DFT results

| crystal | functional | remark | result |
|---|---|---|---|
| nitrogen-on-oxygen substitutional defect in Ga2O3 (amorphous) | HSE06 (relaxed in HSE06) | a learned potential made the glass; not checked against measurements, and a related check on crystals missed | O vacancy filling energy standard deviation across sites (½N2 as the source, initial charge 0, final charge -1, Fermi energy at the CBM) 0.48 eV; O vacancy filling energy standard deviation across sites (½N2 as the source, initial charge +2, final charge -1, Fermi energy at the CBM) 0.80 eV |
| F on O's site in amorphous In-Ga-Zn oxide (In:Ga:Zn = 1:2:1) | HSE06 hybrid DFT | a learned potential made the glass; not checked against measurements; the sites that gave a value needn't be typical | O vacancy filling energy standard deviation across sites (½F2 as the source, initial charge 0, final charge +1, Fermi energy at the CBM) 0.42 eV; O vacancy filling energy standard deviation across sites (½F2 as the source, initial charge +2, final charge +1, Fermi energy at the CBM) 0.45 eV |
| substitutional nitrogen impurity (N_O) in low-density (5.24 g cm⁻³) amorphous InGaZnO4 | r2SCAN meta-GGA | a learned potential made the glass; not checked against measurements, and a related check on crystals missed | O vacancy filling energy standard deviation across sites (½N2 as the source, initial charge 0, final charge -1, Fermi energy at the CBM) 0.51 eV; O vacancy filling energy standard deviation across sites (½N2 as the source, initial charge +2, final charge -1, Fermi energy at the CBM) 0.56 eV |
| one F atom replacing one O atom in amorphous In-Ga-Zn oxide (In:Ga:Zn atomic ratio 3:1:2) | DD-PBE0 | a learned potential made the glass; not checked against measurements; the sites that gave a value needn't be typical | O vacancy filling energy standard deviation across sites (½F2 as the source, initial charge 0, final charge +1, Fermi energy at the CBM) 0.52 eV; O vacancy filling energy standard deviation across sites (½F2 as the source, initial charge +2, final charge +1, Fermi energy at the CBM) 0.53 eV |
| F on O's site in amorphous In-Ga-Zn oxide (In:Ga:Zn = 1:1:2) | HSE06 hybrid DFT | a learned potential made the glass; not checked against measurements | O vacancy filling energy standard deviation across sites (½F2 as the source, initial charge 0, final charge +1, Fermi energy at the CBM) 0.38 eV; O vacancy filling energy standard deviation across sites (½F2 as the source, initial charge +2, final charge +1, Fermi energy at the CBM) 0.52 eV |
| one F atom replacing one O atom in amorphous In-Ga-Zn oxide (In:Ga:Zn atomic ratio 1:1:4) | HSE06 hybrid DFT | a learned potential made the glass; not checked against measurements; the sites that gave a value needn't be typical | O vacancy filling energy standard deviation across sites (½F2 as the source, initial charge 0, final charge +1, Fermi energy at the CBM) 0.30 eV; O vacancy filling energy standard deviation across sites (½F2 as the source, initial charge +2, final charge +1, Fermi energy at the CBM) 0.18 eV |
| one Cl atom replacing one O atom in amorphous In-Ga-Zn oxide (In:Ga:Zn atomic ratio 10:1:1) | r2SCAN meta-GGA | a learned potential made the glass; not checked against measurements; the sites that gave a value needn't be typical | O vacancy filling energy standard deviation across sites (½Cl2 as the source, initial charge 0, final charge +1, Fermi energy at the CBM) 0.66 eV; O vacancy filling energy standard deviation across sites (½Cl2 as the source, initial charge +2, final charge +1, Fermi energy at the CBM) 0.34 eV |
| O-site F in amorphous In-Ga mixed oxide ([In]:[Ga] = 3:1) | HSE06 hybrid DFT | a learned potential made the glass; not checked against measurements; the sites that gave a value needn't be typical | O vacancy filling energy standard deviation across sites (½F2 as the source, initial charge 0, final charge +1, Fermi energy at the CBM) 0.36 eV |